The (100) face of YMnPdSi₂ (yttrium manganese palladium silicide) in I4̄m2, No. 119 (slab thickness = 8.0 Å) was studied in HSE06 hybrid DFT (remark: doubtful: it includes the strain energy of another functional's geometry), where its surface energy per unit area equals 0.3 J/m^2. Within HSE06 hybrid DFT, the (010) face of Y-In-Ga compound Y₆In₅Ga in Cmmm, No. 65 (slab thickness = 15.6 Å) is found to have an E_vac − E_F of 3.8 eV. The (001) surface of CrAsTe in P213 (9.4 Å film) was studied in GGA-PBEsol, where its maximum spin magnetic moment on a single atom equals 2.941 Bohr magnetons. Se substituting for As (site 1 of 5) in Ga3Al4P2As5 in R3m (1 in 15) was studied in r2SCAN meta-GGA, where its substitutional energy equals 0.8 eV. the Mn-Fe-Pt-Ni compound MnFe₂Pt₂Ni in P2/m, No. 10 was studied in GGA-PBEsol, where its near-Fermi-level density of states (DOS, window half-width ≈ 0.4 eV) equals 0.971 states/eV per atom and its maximum spin magnetic moment on a single atom equals 3.389 Bohr magnetons. Within HSE06 hybrid DFT, Cs2TeCl4Br2 in I4/mmm is found to have a volume of 36 Å³/atom. Within r2SCAN meta-GGA, the V-Fe-Pt compound V₃FePt₁₂ in P4/mmm, No. 123 is found to have a ΔE_f of -0.5 eV per atom. the Au-Ag-Zn compound Au₃AgZn₄ in R3̄m, No. 166 was studied in MACE-MPA-0 (machine-learned potential), where its lowest zone-center optical phonon frequency (negative if imaginary) equals 37.19 1/cm. Within PBEsol+SOC, a Ta dopant on an As site (Ta_As) (6-fold site) in α-arsenic telluride (substituted fraction x = 1/12) (remark: doubtful: the moment doesn't fit the electron count, so bands are partly filled on this k-mesh) is found to have a total spin magnetic moment of the cell of 0.670 Bohr magnetons, a maximum spin magnetic moment on a single atom of 0.262 Bohr magnetons and a highest atom-resolved orbital moment m_L in absolute value of 0.088 Bohr magnetons. the Ti-Ni-Cu compound TiNi₄Cu₃ in I4/mmm, No. 139 was studied in EAM (force field), where its C44 equals 92.07 GPa, its Hill-averaged Poisson ratio equals 0.306, its isotropic aggregate V_P equals 5.074 km/s, its polycrystalline transverse sound velocity equals 2.683 km/s and its Debye temperature (elastic) equals 391.5 K. The (110) face of Ta-Ru-Au compound TaRuAu in I4mm, No. 107 (slab thickness = 4.7 Å) was studied in r2SCAN meta-GGA, where its E_vac − E_F equals 4.9 eV. the Ti-Co-Ag compound Ti₄CoAg₃ in P4/mmm, No. 123 was studied in PBEsol+DMFT, where its largest persistent d-electron local moment in the paramagnet equals 0.590 Bohr magnetons, its maximum equal-time d-shell moment equals 1.785 Bohr magnetons and its quasiparticle mass renormalisation equals 1.501. Within MS-PBEl, neutral interstitial N (Nᵢ) in ordered Hf₀.₅Ti₀.₅N in P6₃/mmc, No. 194 (32-atom simulation cell) is found to have a near-Fermi-level density of states (DOS, window half-width ≈ 0.4 eV) of 0.166 states/eV per atom. Within TASK, an ultrathin sheet of GaSF in R3m, No. 160 (2L) (remark: doubtful) is found to have an E_vac − E_CBM of 2.4 eV. the Ti-V-Ru-Sn compound TiVRuSn in F4̄3m, No. 216 was studied in r2SCAN meta-GGA, where its unit cell dimension a equals 6.338 Å, its density equals 8.313 g/cm^3, its mean nearest-neighbour distance equals 2.744 Å and its shortest nearest-neighbor distance equals 2.744 Å. Within BEEF-vdW, the (010) face of ordered Pt₃Ge₁.₅Si₀.₅ in Amm2, No. 38 (slab thickness = 5.2 Å) is found to have a near-Fermi-level density of states (DOS, window half-width ≈ 0.2 eV) of 0.440 states/eV per atom.